Computed values

compound; system; method; remark; result
Pca2_1 ZrO2 (001) slab in vacuum (6 cation layers); polar axis c, 1×2 cell, with 2 × (OH⁻ added on the positive face and H⁺ added on the negative face), doped with 1 La for Zr and 1 interstitial H per 53 Å² cell, dopants in the middle layers; r2SCAN on r2SCAN+rVV10 geometries; "not checked against measurements; includes a rearrangement of a face"; solution energy (taking up hexagonal La2O3 and H2O and giving off monoclinic ZrO2) -0.104 eV per La
unsupported (101) nanosheet comprising 6 cationic layers of t-Hf0.5Zr0.5O2 (P42/nmc); indexed on a 3.6 × 3.6 × 5.2 Å cell, Hf and Zr in alternate planes, with 2 H2O taken up on each face, doped with 1 La for Hf and 1 interstitial H per 45 Å² cell, dopants in the second cation layer at the face with the higher vacuum level before doping; r2SCAN+rVV10; not checked against measurements; solution energy (taking up hexagonal La2O3 and H2O and giving off monoclinic HfO2) -0.545 eV per La